First-principles data

| compound | space group | system | method | remark | transition level above valence band (+1/-1) [eV] | transition level below conduction band (+1/-1) [eV] |
|---|---|---|---|---|---|---|
| MgHgTe2 | I-42d | Li on Hg's site | HSE | further charges may be stable | 0.11 | 1.52 |